Within one-shot HSE06 on r2SCAN+rVV10 orbitals and geometries, an isolated slab with 8 metal-atom layers built from bulk P42/nmc HfO<sub>2</sub> in the (100) orientation (Miller indices refer to a 3.6 × 3.6 × 5.2 Å cell, 1 O per 37 Å² cell on each surface replaced by 2 F each) (remark: not checked against measurements; it may have no barrier to the lower form; only metastable) is found to have a surface energy per unit area (mean of both faces, relative to the crystal and free HF and H2O at 0 K) of 0.3 J/m².

the (6-1-50) Co surface (No. 194) (miscut from (10-10), no reconstruction, short first interlayer spacing on the terrace, second-lowest-energy step-edge termination (PBEsol), minimum coordination number 5 at Co) was studied in RPBE on rescaled PBEsol geometries (remark: not checked against measurements), where its surface energy per unit area equals 2.2 J/m². In experiments on Co (Fm-3m), the mean surface energy is 1.95 J/m² (solid at melting point).

Within r2SCAN on r2SCAN+rVV10 geometries, a freestanding (110)-oriented film of rocksalt ZnO (Fm-3m, 10 cation layers thick) (2×2 surface unit cell, area 51 Å², H<sub>2</sub>O adsorbed on both sides, 3 on each) (remark: the same calculation in r2SCAN+rVV10 missed its lab check) is found to have a surface energy per unit area (mean of both faces, relative to the crystal and free H2O at 0 K) of 0.0 J/m² and a ΔE per adsorbed H<sub>2</sub>O with respect to the clean film (negative when adsorption is favored) of -1.883 eV.

Within r2SCAN on r2SCAN+rVV10 geometries, a free-standing (100)-cut membrane of rutile-structured TiO<sub>2</sub> (P42/mnm) comprising 6 cationic layers (2×2 (54 Å²), 1×[O ⟶ 2 Cl] on each face) (remark: not checked against measurements) is found to have a surface energy per unit area (mean of both faces, relative to the crystal and free HCl and H2O at 0 K) of 0.7 J/m², a ΔE per O → 2 Cl exchange vs. the bare slab (HCl in, H<sub>2</sub>O out, negative if favorable) of -0.662 eV and a vacuum-level difference ΔE<sub>vac</sub> between the two sides (absolute value) of 0.01 eV.

Within r2SCAN+rVV10 on rescaled PBEsol geometries, the (331) N1 Ti1 surface (No. 225) (Ti-terminated (111) terraces with unreconstructed steps, PBEsol-preferred edge termination at μ halfway between the pure-element limits, least-coordinated atom Ti with 3 neighbours, N-rich by 0.67 atoms per period relative to bulk plus terraces) (remark: not checked against measurements; run without spin, though a magnetic state lies lower) is found to have a surface energy per unit area (chemical potentials midway between the pure elements' limits) of 3.6 J/m².

a polar o-phase (Pca21) Hf<sub>0.5</sub>Zr<sub>0.5</sub>O<sub>2</sub> (010) film with 6 layers of metal ions and vacuum on both sides ([001] polar axis, layer-by-layer Hf/Zr ordering, biaxial strain ε = +3%, adsorbate-free) was studied in r2SCAN on r2SCAN+rVV10 geometries (remark: not checked against measurements; it may have no barrier to the lower form; only metastable), where its surface energy per unit area (mean of both faces, relative to the equally strained crystal) equals 1.8 J/m², its E<sub>rel</sub> (ref. bulk m-phase, P21/c, at zero strain) equals 641.5 meV per cation and its vacuum-level difference ΔE<sub>vac</sub> between the two sides (absolute value) equals 0.00 eV.